formula & symmetry & system & theory & remark & result & lab value \\
\hline
Co3Mo4 & Cmmm, orthorhombic & neutral C interstitial, 28-atom cell, Co-rich & SevenNet-l3i5 (machine-learned potential) & - & formation energy 1.0 eV & - \\
Mo7W & R-3m, rhombohedral & Nb incorporated on the Mo sublattice (site 1 of 3), 1 in 28 & r2SCAN+rVV10 & - & substitution energy -0.4 eV & - \\
Ga2PtRhTi2 & P-6m2, hexagonal & Nb incorporated on the Ti sublattice, 16.7% Nb & LDA+SOC & - & density of states within about 0.4 eV of the Fermi level 0.600 states/eV per atom & - \\
Bi3Pt2Mg8 & Cmmm, orthorhombic & - & revTPSS & - & density of states within about 0.4 eV of the Fermi level 0.304 states/eV per atom & - \\
GaNiIr2 & Fm-3m, cubic & Pt incorporated on the Ir sublattice, 1 in 16 & OFR2 & - & density of states within about 0.4 eV of the Fermi level 0.840 states/eV per atom; spin polarisation near the Fermi level -34.67 %; net spin moment of the cell 13.1 μB; largest spin moment on one atom 0.910 μB & - \\
FrCuO & Cmcm & (100) surface, 15.2 Å film & HSE06 & - & theoretical smallest direct gap 1.638 eV & - \\
CuRh3Ti2 & - & (10-10) thin film, about 7 Å thick ({211} on the underlying cubic axes), with Au for the outermost Cu & BEEF-vdW & - & density of states within about 0.2 eV of the Fermi level 0.798 states/eV per atom & - \\
LaScNi4 & F-43m & Zr substituting for Sc, 1 in 4 & PBEsol & - & density of states within about 0.4 eV of the Fermi level 0.727 states/eV per atom & - \\
AgBSe2 & P-1, triclinic & atomically thin sheet, 1 layer & LDA & - & hole mass (harmonic mean over directions) 1.889 m_e & - \\
Zn2Au2LaBa & P-3m1, trigonal & Ga incorporated on the Zn sublattice, 1 in 8 & optPBE-vdW & - & density of states within about 0.4 eV of the Fermi level 0.741 states/eV per atom & - \\
Ga2InN2As & Imm2, orthorhombic & - & r2SCAN & - & lattice constant a 3.490 Å; lattice constant b 3.629 Å; lattice constant c 15.13 Å & - \\
AlInS2 & C2/m, monoclinic & - & LDA & - & density of states within about 0.2 eV of the Fermi level 0.057 states/eV per atom & - \\
IrFeB & Fdd2, orthorhombic & (010) facet, 9.7 Å film & PBEsol & - & density of states within about 0.2 eV of the Fermi level 0.660 states/eV per atom; spin polarisation near the Fermi level -35.31 %; largest spin moment on one atom 2.526 μB & - \\
pyrite-type PbO2 & Pa-3, cubic & Se incorporated on the Pb sublattice, 1 in 8 & SG4 & - & substitution energy 1.2 eV & - \\
Ni9Pt2Co & P4/mmm, tetragonal & - & r2SCAN & - & density of states within about 0.4 eV of the Fermi level 1.080 states/eV per atom; spin polarisation near the Fermi level -72.03 %; largest spin moment on one atom 2.094 μB & - \\
MnScGe & P4/nmm, tetragonal & (001) facet, 13.4 Å film & HSE03 & - & theoretical band gap 0.0 eV & - \\
Au4Ti & I4/m, tetragonal & (101) facet, 16.9 Å film & LDA (VWN) & doubtful: it includes the strain energy of another functional's geometry & surface energy 2.0 J/m2 & - \\
PbKP & P6_3mc, hexagonal & neutral P-on-Pb antisite defect, 24-atom cell, from the pure elements & r2SCAN & - & formation energy 1.0 eV & - \\
Ti2ScYO7 & C2, monoclinic & - & r2SCAN & - & lattice constant a 6.554 Å; lattice constant b 9.130 Å; lattice constant c 5.197 Å; β of the conventional cell 100.3 ° & - \\
Cu2AgPS4 & Pmn2_1, orthorhombic & Te incorporated on the Cu sublattice, 1 in 8 & r2SCAN+rVV10 & - & net spin moment of the cell 1 μB; largest spin moment on one atom 0.227 μB & - \\
Ga2InZr2 & P4/mbm, tetragonal & neutral interstitial Zr, 30-atom cell & HSE06 & - & density of states within about 0.4 eV of the Fermi level 0.412 states/eV per atom & - \\
CdI2-type SnSe2 & - & P incorporated on the Se sublattice, 1 in 18 & HSE06+D3(BJ) & - & theoretical widest gap near the Fermi level 0.925 eV; theoretical gap between filled and empty levels 0.000 eV & undoped SnSe2 (P-3m1): band gap = 1.02 eV \\
Zn4Be3Te7 & R3m, rhombohedral & - & HSE06 & - & theoretical widest gap near the Fermi level 2.571 eV; theoretical gap between filled and empty levels 2.571 eV & - \\
Co3CuS8 & R-3 & - & PBEsol+DMFT & - & largest lasting moment of a d shell in the paramagnet 0.561 μB; largest instantaneous moment of a d shell 1.457 μB & - \\